Simulation summary

DFT-r2SCAN run on (10-10) Ba3LaRu2O9 surface in No. 194, terminated by half a plane of Ba2La2 over O, from the bulk band edges finished: ionisation energy = 2.27 eV
DFT-r2SCAN run on InGaZnO4 (IGZO) in No. 10, aluminum–hydrogen defect pair (Al_Ga–H_i), ordered alloy finished: pairing energy for Al_Ga[0] + H_i[+1] ⇌ (Al_Ga–H_i)[+1] (> 0 is attractive) = 0.02 eV
DFT-HSE06 run on K4Er3ScO8 in No. 166, hydrogen interstitial (H_i) (remark: 4f levels left out) finished: (+1/-1) defect level above the top of the valence band = 3.72 eV, (+1/-1) defect level below the bottom of the conduction band = 1.78 eV
DFT-r2SCAN run on hexagonal Mn3Sn, isolated Ta impurity (remark: it replaces Mn) finished: E_sol at the solubility limit = 0.43 eV, solute misfit volume = 1.0 Å³ per solute atom, impurity magnetic moment = 0.6 μ_B
r2SCAN with HSE06 band edges run on Cu2InAlS4 in No. 121, indium vacancy (V_In) (remark: further charges may be stable) finished: number of unpaired electrons in the +1 charge state = 0.00, number of unpaired electrons in the 0 charge state = 1, number of unpaired electrons in the -1 charge state = 0.00, number of unpaired electrons in the -2 charge state = 1, number of unpaired electrons in the -3 charge state = 0.00
r2SCAN with HSE06 band edges run on Al3O3N in No. 166, aluminum-site magnesium (Mg_Al), crystallographic site 3a located at 0, 0, 0 (remark: further charges may be stable) finished: (0/-1) defect level above the top of the valence band = 1.31 eV, (0/-1) defect level below the bottom of the conduction band = 4.54 eV
r2SCAN with HSE06 band edges run on Zn3BeSe4 in P-43m, interstitial H, in the growth that favours it most finished: formation energy at the VBM for charge state +1 = 0.86 eV, formation energy at the VBM for charge state -1 = 3.88 eV
DFT-r2SCAN run on (10-10) Sc3O surface in No. 193, terminated by ScO over Sc finished: workfunction = 3.03 eV
DFT-r2SCAN run on Ti3W in Fm-3m, dilute Sn solute (remark: it replaces W; with a chemical potential of -0.11 eV for the replaced atom) finished: solution energy relative to the elemental solute = -2.08 eV
DFT-r2SCAN run on (001) Ca2AgSi3 surface in No. 69, terminated by half a plane of Ca over AgSi finished: surface energy = 1.28 J m⁻²
r2SCAN with HSE06 band edges run on NaPrO2 in I41/amd, O vacancy, in the growth that favours it most (remark: further charges may be stable) finished: formation energy at the VBM for charge state +2 = -4.38 eV, formation energy at the VBM for charge state +1 = -2.02 eV, formation energy at the VBM for charge state 0 = 1.67 eV
DFT-r2SCAN run on (101) Rb7Au5O2 surface in No. 71, terminated by half a plane of Rb over Au, from the bulk band edges finished: ionisation energy = 2.40 eV